DFT results

Task: estimate the RPBE result for P_Al at the RuAl(110)/α-quartz SiO2(0001) coincidence interface with O-terminated SiO2 (interfacial solute density of one atom per 1.26 nm², 10:6 surface cells in coincidence at 0°, SiO2 side strained by 1.1% and -1%) (remark: not checked against measurements; an idealized interface, with no sites tried inside the SiO2; the partner has distorted; the host has moments that may be an artifact; the interface was relaxed in a higher electronic state).
Answer: segregation energy at the most stable site, relative to a substitutional site in bulk RuAl (negative = favorable segregation) -0.43 eV

Q: What does r2SCAN give for Co occupying a Ru site at the coincidence-site-lattice Σ7 (321)[-111] symmetric tilt boundary in CsCl-type RuAl (solute on the Ru site 2.1 Å away from the interface plane, boundary area of 1.00 nm² per solute atom) (remark: not checked against measurements)?
A: The segregation energy E_seg (zero: solute substituting in bulk RuAl, negative: bound) is -0.25 eV.